Simulation summary

- Li2NbBiO6 [R-3]: DFT (PBEsol) (remark: without LO-TO splitting) ω$_{max}$(Γ) 747 cm^-1
- Ga3Al3AsSb5 [P1], neutral As-on-Sb antisite (site 3 of 5), 24-atom cell, from the pure elements: DFT (PBEsol) (remark: doubtful: it includes the strain energy of another functional's geometry) ΔE$_{f}$ -0.70 eV
- GaAlNAs [P3m1, trigonal], C substitutional on N (1-fold site), 25% C doping: DFT (PBEsol) mean density of states in a window of roughly ±0.4 eV centred on E$_{F}$ 0.153 states/eV per atom
- Hf$_{2}$Ni$_{8}$AsP$_{3}$ [Amm2, orthorhombic]: revTPSS (remark: doubtful: it includes the strain energy of another functional's geometry) formation energy per atom -0.76 eV per atom
- MgAl2S4 [R-3m], sheet, 2 layers: r²SCAN+D4 (remark: doubtful: the result may have an error that comes from the set-up or the analysis) electron band mass 0.33 m_0
- Sc$_{4}$Sb$_{4}$SeS$_{5}$Te$_{6}$, two-dimensional structure: DFT (PBE) (remark: doubtful: it includes the strain energy of another functional's geometry) alloy formation energy referenced to the corresponding Sc$_{2}$Sb$_{2}$Se$_{3}$Te$_{3}$ and Sc$_{2}$Sb$_{2}$S$_{3}$Te$_{3}$ sheets -3.769 meV atom⁻¹
- Ta$_{2}$NbC$_{3}$ [Immm, orthorhombic]: PET-OMAD-S (machine-learned potential) average volume per atom 11.0 Å³/atom
- Hf4Co7Ge6 [Im-3m], Nb substituting for Hf, 25% Nb: DFT (PBE) lattice parameter a 7.823 angstrom, average distance from the dopant site to its 12 nearest neighbors 2.770 angstrom, relative change in volume per atom -1.124 %
- Ag2As2S3Te2Se [Cm]: DFT (PBEsol) average volume per atom 23.2 Å³/atom
- GdPd$_{2}$P$_{2}$ [I4/mmm, tetragonal], Li substitutional on Pd, 1-in-10 replacement: SevenNet-0 (machine-learned potential) substitutional energy -0.32 eV
- NbMo$_{2}$ [Fmmm, orthorhombic], (010)-oriented surface, thickness t = 9.0 Å: r2SCAN meta-GGA workfunction 4.49 eV
- AgCuAu3Sn3 [Pm], neutral Au vacancy (site 2 of 3), 32-atom cell: DFT (PBEsol) mean density of states in a window of roughly ±0.4 eV centred on E$_{F}$ 0.443 states/eV per atom